Computed values

- Ni2Al3 (P-3m1, trigonal), Ga impurity, rich limits set by the pure elements or spontaneous vacancies, ignoring other compounds: RPBE on r2SCAN geometries (remark: the same calculation in r2SCAN missed its lab check; this route is in doubt) equilibrium activation energy Q for diffusion via Ni vacancies in the Ni-rich limit, measured from its lowest-energy site 6.54 eV, activation energy for Al-vacancy-mediated diffusion at equilibrium under Ni-rich conditions, referenced to the most stable site 2.42 eV, activation energy for Ni-vacancy-mediated diffusion at equilibrium under Al-rich conditions, referenced to the most stable site 2.81 eV, equilibrium activation energy Q for diffusion via Al vacancies in the Al-rich limit, measured from its lowest-energy site 3.64 eV
- Ni3Si (Pm-3m), dissolved In, rich limits set by the pure elements or spontaneous vacancies, ignoring other compounds: r2SCAN (remark: this method missed its lab check; this route is in doubt) equilibrium activation energy Q for diffusion via Ni vacancies in the Ni-rich limit, measured from its lowest-energy site 4.01 eV, activation energy for Ni-vacancy-mediated diffusion at equilibrium under Si-rich conditions, referenced to the most stable site 1.75 eV